- tetragonal Ca1 Ga2 Pd1 Rh1 [I4̄m2, #119]: DFT (r2SCAN) absorptive part of the interband relative permittivity at 3 eV 7.8, absorptive part of the interband relative permittivity at 5 eV 4.8
- tetragonal Co1 Mo1 Ru2 [P4/mmm, #123]: DFT (r2SCAN) absorptive part of the interband relative permittivity at 3 eV 30, absorptive part of the interband relative permittivity at 5 eV 8.2
- trigonal As2 Ba1 Pt2 Sr1 [P3̄m1, #164]: r2SCAN+rVV10 absorptive part of the interband relative permittivity at 3 eV 4.1, absorptive part of the interband relative permittivity at 5 eV 6.0
- orthorhombic Ba1 Ca1 In4 Rh2 [Amm2, #38]: DFT (r2SCAN) absorptive part of the interband relative permittivity at 3 eV 12, absorptive part of the interband relative permittivity at 5 eV 5.8
- cubic Ag1 Au1 Ca1 Sn1 [F4̄3m, #216]: DFT (r2SCAN) absorptive part of the interband relative permittivity at 3 eV 8.1, absorptive part of the interband relative permittivity at 5 eV 6.3
- orthorhombic B4 La2 Rh4 Ru1 [Fmmm, #69]: DFT (r2SCAN) absorptive part of the interband relative permittivity at 0.5 eV 22, absorptive part of the interband relative permittivity at 0.75 eV 30, absorptive part of the interband relative permittivity at 1 eV 38, absorptive part of the interband relative permittivity at 1.25 eV 36, absorptive part of the interband relative permittivity at 1.5 eV 21, absorptive part of the interband relative permittivity at 2 eV 26
- Sc3MnRh4 [P4/mmm]: DFT (r2SCAN) absorptive part of the interband relative permittivity at 0.5 eV 75, absorptive part of the interband relative permittivity at 0.75 eV 67, absorptive part of the interband relative permittivity at 1 eV 45, absorptive part of the interband relative permittivity at 1.25 eV 33, absorptive part of the interband relative permittivity at 1.5 eV 21, absorptive part of the interband relative permittivity at 2 eV 12
- ScRhSn [P63/mmc]: DFT (r2SCAN) absorptive part of the interband relative permittivity at 0.5 eV 26, absorptive part of the interband relative permittivity at 0.75 eV 16, absorptive part of the interband relative permittivity at 1 eV 9.5, absorptive part of the interband relative permittivity at 1.25 eV 12, absorptive part of the interband relative permittivity at 1.5 eV 19, absorptive part of the interband relative permittivity at 2 eV 15